DFT results

cubic Y₂O₃, substitutional Al on the Y site, charge +1, spin 1/2, on the Y site with 6 O at a mean 2.28 Å, about C1 symmetry, nucleus: Y with 6 O at 2.21 to 2.35 Å, 2.32 Å from the atom with the most spin by HSE06 hybrid DFT (remark: the isotropic part lacks core polarization) → smallest-magnitude principal value of the ⁸⁹Y hyperfine tensor 5.64 MHz, ⁸⁹Y HFC principal value (middle in magnitude) 5.91 MHz, ⁸⁹Y hyperfine A-tensor eigenvalue of largest magnitude 6.13 MHz